Simulation summary

MnCoGa in P3m1 / r²SCAN, from the optical spectrum / Drude plasma frequency 2.53 eV